First-principles data

Compound & Symmetry & Theory & Remark & Magnetic moment [μ_B/atom] \\
\hline
Mn5Fe2S8 & I4/mmm & r2SCAN & the magnetic order is undecided & 0.87 \\
tin monoxide (SnO) & Pmn2$_{1}$, No. 31 & r2SCAN+rVV10 & - & 0.00 \\
Mo$_{3}$Ge$_{2}$ & P4$_{1}$32, No. 213 & r2SCAN & - & 0.00 \\
NiMnTi2N4 & P3m1 & r2SCAN & - & 0.25 \\
SiSeBr2 & Pna21 & r2SCAN & - & 0.00 \\
HfO(C$_{2}$O$_{4}$) & Pnma, No. 62 & r2SCAN+rVV10 & - & 0.00 \\
GeSb2Se6 & P-31m & r2SCAN+rVV10 & - & 0.00 \\
BiCoMn$_{2}$O$_{6}$ & P2$_{1}$/c, No. 14 & r2SCAN+U+rVV10 & the magnetic order is undecided & 0.40 \\
Al10Si15O44 & P1 & HSE06 & - & 0.00 \\
NbNiC & P4/nmm, No. 129 & PBEsol & - & 0.00 \\
GaSi$_{5}$ & Cmc2$_{1}$, No. 36 & r2SCAN & - & 0.00 \\
Mn3SiO8 & P-3m1 & r2SCAN & - & 0.00 \\
Zr2TaBC2 & C2/m & r2SCAN & - & 0.00 \\
CrSi & Cmcm & r2SCAN & - & 0.00 \\
Cu$_{2}$AgIn$_{3}$ & P6/mmm, No. 191 & r2SCAN & - & 0.00 \\
MnTi$_{15}$C$_{10}$ & R3m & r2SCAN & - & 0.00 \\
NbF4 & I4/mmm & r2SCAN+rVV10 & - & 0.00 \\
MgCu$_{2}$ & Fd$\bar{3}$m, No. 227 & r2SCAN & - & 0.00 \\
YTi$_{4}$N$_{5}$ & P6$_{3}$/mmc, No. 194 & r2SCAN & - & 0.00 \\
Ba3P4 & Fdd2 & r2SCAN & - & 0.00 \\
Nb$_{3}$Mn$_{2}$Pd & I4$_{1}$/amd, No. 141 & r2SCAN & - & 0.00 \\
VTi$_2$Sc$_5$NaN$_9$ & P3m1 & r2SCAN & - & 0.00 \\
Cs4NaPbNS3 & P-1 & HSE06 & - & 0.00 \\
CrNiSi2 & Pnma & r2SCAN & - & 0.00 \\